First-principles data

compound; system; theory; remark; result
amorphous HfO2 bearing 6.7 fluorine atoms per square nanometer; Si atom (bonded to H and 3 C) of intact adsorbed SiHMe3, coverage 0.84 per nm²; r2SCAN on r2SCAN+rVV10 geometries; "one small patch, and a learned potential made the glass; the surface is metastable, as it has a lower form"; "ground-state q_Bader(Si) 2.76 e; Bader charge of Si with the core hole (hole charge included) 1.78 e; adsorbate Bader electron gain in the core-hole state (overstates charge transfer) 0.11"
bare 4H-SiC(11-20); "surface Si atom (bonded to 3 C, and to Cl of the adsorbate; 0.1 Å below the adsorbate-free surface's top heavy atom; Si-C 1.78 to 1.89 Å, Si-adsorbate Cl 2.26 Å) beside intact adsorbed HfCl4, coverage 0.93 per nm²"; r2SCAN on r2SCAN+rVV10 geometries; -; "ground-state q_Bader(Si) 2.75 e; Bader charge of Si with the core hole (hole charge included) 1.92 e"
hafnon (hafnium silicate); N-for-O substitution paired with a Si antisite on the Hf site, charge -1; r2SCAN meta-GGA; -; net Bader charge of one silicon atom located 4.7 Å from the centre of the defect 3.17 e